| formula | system | method | remark | result |
|---|---|---|---|---|
| α-Al2O3 | Cd at the Al position, charge -1, no free-carrier scattering, 1e20 defects/cm³, averaged over directions | HSE06 (partly with r2SCAN force constants) + T-matrix and Boltzmann transport | the same calculation in r2SCAN missed its lab check on dopants that give free carriers; may not be converged in the phonon mesh | lattice thermal conductivity κ_L at 300 K in the mass-only approximation for defect scattering 29.2 W/mK |
| amorphous Ta2O5 with 4.7 OH/nm² | reaction [C2H5O]* + Ru(EtCp)2 → EtCp* + [C2H5O]Ru(EtCp) (Ru(EtCp)2 = bis(ethylcyclopentadienyl)ruthenium) at a full inhibitor layer of ethanol (bound by EtOH + OH* → C2H5O* + H2O; 4.7 per nm²), 1.27 nm² cell | optB88-vdW//r2SCAN+rVV10 | not checked against measurements; one patch of a glass that a learned potential made; the separated products may be too high; the slab has a lower form | ΔE_rxn (separated reactants → separated products) 2.39 eV |
| Be/Hf co-substituted wurtzite AlN with cation-site fractions of 4.17% Be and 4.17% Hf | stress-free, one quasi-random Al44Be2Hf2N48 cell, single domain | HSE06 | the same calculation in r2SCAN+rVV10 missed its lab check | piezoelectric strain constant d33 6.5 pm/V; piezoelectric strain constant d31 -2.5 pm/V; piezoelectric strain constant d15 -2.5 pm/V; effective thin-film piezoelectric constant d33,f, clamped in plane, along c 4.77 pm/V |
| amorphous Si3N4 with 4.3 NH2 and 4.3 NH per nm² | etch step (*N)3Si(NH2) + HF(g) + H2O(g) → (*N)3SiF + H2O(g) + NH3(g) (HF replacing NH2, with H2O as the proton's relay), at the Si that starts bonded to N at 1.72, N at 1.75, N at 1.77 and N at 1.77 Å, whose 1.72 Å bond breaks, 1.16 nm² cell | RPBE//r2SCAN+rVV10 | not checked against measurements; one patch of a glass that a learned potential made; one site of one small amorphous model; the surface is metastable, as it has a lower form | energy change on co-adsorbing the two unreacted molecules (negative means bound) -0.73 eV |
| amorphous SiO2 with 4.1 OH/nm² | reaction O-H* + TiCl4 → O-TiCl3* + HCl at a full inhibitor layer of bis(dimethylamino)dimethylsilane (bound by SiMe2(NMe2)2 + H* → SiC4H12N* + C2H7N; 2.1 per nm²), less one molecule per cell,, 1.45 nm² cell | HSE06-D3(BJ)//r2SCAN+rVV10 | not checked against measurements; a higher saddle may lie on the way; an unconfirmed saddle; one patch of a glass that a learned potential made; the reference layer relaxed to a lower form; the slab has a lower form | saddle-point energy relative to the isolated reactants -0.01 eV; transition-state energy relative to the adsorbed state 0.57 eV |
| bare monoclinic HfO2(-111) | surface Hf atom (bonded to 6 O, and to O of the adsorbate; 1.1 Å below the adsorbate-free surface's top heavy atom) beside the adsorbed product of the step MoO2Cl2 → MoO2Cl* + Cl*, coverage 0.76 per nm² | PBEsol ΔSCF on r2SCAN+rVV10 geometries | its lab check passed, but had no case like this; the product may have lower forms; less sure for a transition metal in a compound | Hf 4f7/2 BE shift from the substrate signal -0.11 eV |
| low-density amorphous InGaZnO4 (5.53 g/cm³) | Zn atom (bonded to 4 O at 1.93 to 2.01 Å), defect-free, quenched sample 4 | r2SCAN with semicore states | such values missed their lab check; a learned potential made the glass | ⁶⁷Zn C_Q -17.5 MHz |
| dissociation of VCl4 into VCl3 and Cl in the gas phase | - | B2GP-PLYP-D3(BJ)//ωB97X-D3(BJ) | not checked against measurements | ΔE_diss(0 K) 3.34 eV |
| bare Co(0001) surface | reaction Hf(NMe2)4 → C8H23HfN4* + H* (by C-H scission; Hf(NMe2)4 = tetrakis(dimethylamido)hafnium) at a full inhibitor layer of 3-hexyne (bound by hexyne → C6H9* + ½ H2; 3.4 per nm²), less one molecule per cell,, 1.47 nm² cell | r2SCAN+rVV10 | not checked against measurements | saddle-point energy relative to the isolated reactants 0.16 eV; transition-state energy relative to the adsorbed state 1.04 eV; E(adsorbed products) − E(separated reactants) -0.55 eV |
| non-crystalline In–Ga–Zn oxide with [In]:[Ga]:[Zn] = 2:1:1 | In atom (bonded to 6 O; 3.91 Å from the defect) at interstitial H (charge -1; as H on metal; nearest metals In at 1.8 Å, In at 1.9 Å, Ga at 2.8 Å, In at 3.4 Å and Ga at 3.5 Å) | LAK on r2SCAN geometries | such values missed their lab check, which had only other elements; a learned potential made the glass; usually not the lowest form at this charge | ¹¹⁵In nuclear quadrupole coupling constant (C_Q) 122 MHz |
| Ti substituting for one Ta atom at a depth of 4.0 Å in Al-terminated Al3Ta(110) | - | rev-vdW-DF2 | - | height of Ti relative to the top atomic plane of the clean surface -3.98 Å; off-site displacement of Ti 0.00 Å; distance between Ti and the closest Al atom 2.70 Å; net charge on titanium (Bader partitioning) 0.73 e; maximum host-atom displacement 0.02 Å |
| gaseous Si(NMe2)⁺ | singlet, cation of: (dimethylamido)silicon | ωB97X-D3(BJ) | - | Hirshfeld partial charge on silicon 0.73 e; Hirshfeld charge on the NMe2 ligand 0.28 e |